Computed values

CuZn4O5 [I-4, #82], temperature: 300 / HSE / relative weight of the four-phonon channel in the scattering of phonons that carry heat, from HSE06-based Boltzmann transport at 300 K: 14.0 % / phonon mean free path at 50% cumulative lattice thermal conductivity at 300 K (BTE, HSE06): 21.7 nm / Δκ_L/κ_L from natural to isotopically pure composition (HSE06, 300 K): 1.5 %